At the rev-vdW-DF2 level, Ga in place of one Ni atom 3.8 Å below the Si-terminated NiSi2(111) surface shows a height of Ga relative to the top atomic plane of the clean surface of -3.68 Å, a shift of Ga from its lattice site of 0.13 Å, a minimum Ga–Si interatomic distance of 2.50 Å, an AIM atomic charge q_Ga of -0.10 e and a maximum displacement of the host atoms of 0.32 Å.
According to rev-vdW-DF2, Ga incorporated at one Si lattice site lying 4.2 Å under the mixed Ru/Si termination of CsCl-type RuSi(110) has a height of Ga relative to the top atomic plane of the clean surface of -4.22 Å, a shift of Ga from its lattice site of 0.01 Å, a minimum Ga–Ru interatomic distance of 2.55 Å, a minimum Ga–Si interatomic distance of 2.92 Å, an AIM atomic charge q_Ga of 0.58 e and a maximum displacement of the host atoms of 0.06 Å.
According to rev-vdW-DF2, a single Ga-for-Ir substitution 0.6 Å under the terminating Si plane of IrSi(011) (lattice parameters b < a < c, Ga moves off the lattice site on relaxation) has a height of Ga relative to the top atomic plane of the clean surface of 1.01 Å, a shift of Ga from its lattice site of 2.05 Å, a minimum Ga–Ir interatomic distance of 2.44 Å, a minimum Ga–Si interatomic distance of 2.54 Å, an AIM atomic charge q_Ga of 0.41 e and a maximum displacement of the host atoms of 0.25 Å.
According to rev-vdW-DF2, substitutional Ga at the Si site 4.4 Å below the Co/Si-terminated CoSi(100) surface has a height of Ga relative to the top atomic plane of the clean surface of -4.38 Å, a shift of Ga from its lattice site of 0.01 Å, a minimum Ga–Co interatomic distance of 2.38 Å, a minimum Ga–Si interatomic distance of 2.72 Å, an AIM atomic charge q_Ga of 0.37 e and a maximum displacement of the host atoms of 0.08 Å.
At the rev-vdW-DF2 level, the (110) face of molybdenum with one gallium atom incorporated substitutionally in its first atomic layer shows a height of Ga relative to the top atomic plane of the clean surface of 0.25 Å, a shift of Ga from its lattice site of 0.25 Å, a minimum Ga–Mo interatomic distance of 2.79 Å, an AIM atomic charge q_Ga of -0.23 e and a maximum displacement of the host atoms of 0.07 Å.
At the rev-vdW-DF2 level, Ga in place of one Si atom 1.9 Å below the Si-terminated TaSi2(10-12) surface shows a height of Ga relative to the top atomic plane of the clean surface of -1.94 Å, a shift of Ga from its lattice site of 0.05 Å, a minimum Ga–Si interatomic distance of 2.54 Å, a minimum Ga–Ta interatomic distance of 2.61 Å, an AIM atomic charge q_Ga of -0.22 e and a maximum displacement of the host atoms of 0.07 Å.
According to rev-vdW-DF2, one Ga atom filling a single Ni vacancy 4.0 Å beneath the Ni/Si-terminated (111) facet of NiSi (indexed with b < a < c) has a height of Ga relative to the top atomic plane of the clean surface of -3.89 Å, a shift of Ga from its lattice site of 0.10 Å, a minimum Ga–Si interatomic distance of 2.44 Å, a minimum Ga–Ni interatomic distance of 2.60 Å, an AIM atomic charge q_Ga of 0.16 e and a maximum displacement of the host atoms of 0.22 Å.